DFT results

crystal	functional	calculated smallest direct gap [eV]
3R-copper aluminum oxide	HISS	4.648